{"formula": "low-density amorphous InGaZnO4 (4.75 g/cm³)", "case": "Zn atom (bonded to 4 O; 2.38 Å from the defect) at interstitial H (charge +1; as a hydroxyl; nearest metals Zn at 2.4 Å, Zn at 2.4 Å, Ga at 2.7 Å, In at 2.9 Å and Zn at 3.4 Å)", "xc": "r2SCAN meta-GGA", "remark": "not checked against measurements; a learned potential made the glass; without the cell's charged background, about 0.2 eV higher per unit of positive charge; with the core hole its sign may differ", "initial-state Zn 1s binding-energy shift (relative to its element's mean in the defect-free film) [eV]": 0.50, "initial-state Zn 1s binding-energy shift (relative to the same atom without the defect) [eV]": 0.49}